{"formula": "La2NiAu3", "sg": "No. 25", "xc": "DFT (r2SCAN)", "ε1 at 633 nm": -3.5, "imaginary part of the dielectric constant at a wavelength of 633 nm": 13}
{"formula": "LiAgPuCl6", "sg": "P-31c", "xc": "r2SCAN+rVV10 shifted to the HSE06 gap", "RI (long-wavelength limit)": 2.02, "electronic contribution to the dielectric constant": 4.07, "n(589 nm)": 2.28, "long-wavelength birefringence": 0.067, "optical birefringence at 589 nm": 0.219, "lowest photon energy with direct absorption coefficient α_dir ≥ 1 μm⁻¹ [eV]": 1.99}